First-principles data

Q: What does GGA-PBEsol give for neutral interstitial carbon (Cᵢ) in orthorhombic Co₂HfCSi (space group Cmcm) (30 atoms per supercell, pure elements as reference)?
A: The formation energy is 2.43 eV.